Computed values

Crystal & Case & Method & Remark & Result \\
\hline
NBN* → BN* + N* on Ir(211) & - & r2SCAN+rVV10//rev-vdW-DF2 & the same calculation in rev-vdW-DF2 missed its lab check; the barrier may be too low, as DFT didn't follow the whole path & activation barrier relative to the adsorbed reactant 0.54 eV \\
Si–O cleavage reaction Si(OH)$_3$–OGa(OH)$_2$(H$_2$O) + F⁻ in water (gallium silicate cluster model) & associative pathway, 3 additional explicit waters, etchant concentration 1 mol/L & r2SCAN-D4/SMD//B3LYP-D4 & this method missed its lab check; includes the metal's uptake of water; the metal may hold too few waters; forms with a further bridge, which can be much lower, were left out & ΔG(separated reactants → reactant complex) at 25 °C -28.6 kJ mol⁻¹; activation free energy from the separated reactants to the first transition state (Si–F bond formation) at 25 °C 44.1 kJ mol⁻¹; ΔG(INT) vs. separated reactants (adduct, 25 °C) -7.0 kJ mol⁻¹; ΔG$_{TS2}$ relative to the free reactants (Si-O breaking, T = 25 °C) 1.4 kJ mol⁻¹; G$_{rel}$ of the product complex (25 °C, reference: infinitely separated reactants) -26.5 kJ mol⁻¹ \\
thermally activated (plasma-free) ALD of MoSi$_2$ on tetragonal MoSi$_2$(112) with Si termination, half-cycles in the order MoO$_2$Br$_2$, SiH$_4$ & doses: 10 Pa for 2 s then 100 Pa for 10 s, with 5 s purges & a mean-field microkinetic model on RPBE//rev-vdW-DF2 (worse than guessing on published processes) & this model missed its lab check; some by-products' volatility is assumed; saturation is unsure, as dense layers rebuild the surface; no growth of MoSi2, with solid SiO2 favoured; that may be false, as this functional puts deposition too far uphill; not yet steady & net Mo growth per cycle at 100 °C 0.011 atoms/nm²; net Si growth per cycle at 100 °C -0.0068 atoms/nm²; net Mo growth per cycle at 200 °C 0.00 atoms/nm²; net Si growth per cycle at 200 °C 0.00 atoms/nm²; net Mo growth per cycle at 300 °C 0.00 atoms/nm²; net Si growth per cycle at 300 °C 0.022 atoms/nm² \\
Ge–O bond scission by HCl in water for GeH(GeH$_3$)$_2$–OH (a cluster model of Ge) & associative mechanism, 3 additional explicit waters, preformed etchant complex at 1 mol/L & ωB97M-V/C-PCM//B3LYP-D4 & this method missed its lab check & Gibbs free energy of activation ΔG‡ at 25 °C for the greatest climb from the reactants or any previously reached minimum 18.9 kJ mol⁻¹; log10 of the Eyring rate constant per bond (s⁻¹) at 25 °C and 1 M preassociated etchant 9.5 \\
Pca2₁ ZrO$_2$ with 25% Ce on the cation sites & fully relaxed, one Zr$_{24}$Ce$_8$O$_{64}$ SQS, uniform switching through the tetragonal P4_2/nmc structure & DFT-r2SCAN & the same calculation in r2SCAN+rVV10 missed its lab check; the polar phase is strongly distorted; real films switch at far lower fields & intrinsic coercive field from the maximum slope of the switching path, forward 3.1 MV/cm; ideal coercive field from the steepest point of the switching energy profile, backward 4.1 MV/cm \\
fluorinated monoclinic ZrO2(-111), with 18.0 F per nm² & reaction Zr* + F* + Zn(C2H5)2(g) → Zr(C2H5)* + ZnF(C2H5)(g) at a top Zr atom (originally bonded to already come out onto the surface, 6.4 Å from its site, and has 6 F), in a rebuilt form of the surface, 1.33 nm² cell & r2SCAN+rVV10 & not checked against measurements; includes a rearrangement of the surface; the surface has many rebuilt forms, and lower ones may exist; the surface is metastable, as it has a lower form & reaction energy of the ligand uptake step 0.94 eV \\
gas-phase reaction cyclo[C(CH(CH3)2)CH2CH2C(CH3)CHCH] → cyclo[C(C(CH3)2)CH2CHC(CH3)CHCH] + H2 & - & r2SCAN-D4//PBE0-D3(BJ) & not checked against measurements & heat of reaction, ΔH, at 298 K 97.8 kJ mol⁻¹ \\
polar Pca2₁ phase of ZrO$_2$ with 12.5 cat.% In and compensating vacancies on 3.12% of O sites & zero external stress, single Zr$_{28}$In$_4$O$_{62}$ SQS cell, concerted ferroelectric switching by O migration across the cation layers via Pbcm & DFT (LDA) & the same calculation in r2SCAN+rVV10 missed its lab check; real films switch at far lower fields & intrinsic coercive field from the maximum slope of the switching path, forward 14.7 MV/cm; ideal coercive field from the steepest point of the switching energy profile, backward 15.1 MV/cm \\
anatase TiO2 with 2 Y for Ti and 1 W for Ti in 8 formula units & lowest arrangement found, stress-free, space group P1, the ideal anatase cell's axes a ≤ b, single domain at 0 K and fixed strain & DFT (LDA) & the same calculation in r2SCAN+rVV10 missed its lab check; the anatase cell is partly reconstructed; the cell is polar, so this may be a frozen ferroelectric's response & large-signal permittivity along b over ±1 MV/cm 72.4; P$_{ind}$ along b (E = 1 MV/cm, stiffer sense) 5.66 μC/cm2; dielectric energy density at 1 MV/cm applied in the less easily polarised sense of the b axis 2.14 J/cm³; b-axis polarization induced by a 1 MV/cm field of the softer polarity 6.98 μC/cm2; stored energy density at 1 MV/cm along the b axis for the softer field polarity 2.29 J/cm³ \\
a shorted capacitor of polar (Pca21) HfO2 (001) between Hf(0001) electrodes & 8 cation planes thick, hcp Hf strained to fit the film, abrupt single-domain model, polarization counted from cubic fluorite & r2SCAN+rVV10 & not checked against measurements; the electrode is strained by up to 5.6% & out-of-plane polarization at the film center normalized to the bulk value 109 % \\
amorphous InGaZnO4 of low density (5.53 g/cm³) & O atom (bonded to 2 In, 1 Ga and 1 Zn; 3.21 Å from the defect) at an O vacancy (charge 0; the missing O was bonded to 1 In, 1 Ga and 2 Zn; nearest metals In at 1.9 Å, Zn at 2.0 Å, Zn at 2.2 Å, Ga at 2.3 Å and Zn at 3.6 Å) & LAK on r2SCAN geometries & such values missed their lab check; a learned potential made the glass & ¹⁷O NMR quadrupolar coupling parameter C_Q 4.20 MHz \\
alpha-W & tungsten vacancy hopping, path: a nearest-neighbour hop & DFT-r2SCAN & a loosely converged saddle; the same calculation in PBEsol missed its lab check & migration volume (positive if pressure raises the barrier) 0.8 Å3; biaxial strain sensitivity of the activation energy for migration, (110) plane, tension positive, signed minimum over orientations -74 meV/%; strain derivative of the migration barrier for biaxial strain in the (110) plane (tensile positive), maximum over orientations 38 meV/%; strain coefficient of the migration energy under uniaxial tension along [100] -7 meV/% \\